Calculated properties

Within optB86b-vdW, monoclinic Pt₂Co₃Ni₃ (space group C2/m, no. 12) (remark: doubtful: it includes the strain energy of another functional's geometry) is found to have a mixing enthalpy with respect to Cmmm PtNi₃ and Cmmm PtCo₃ of 1.29 meV per atom.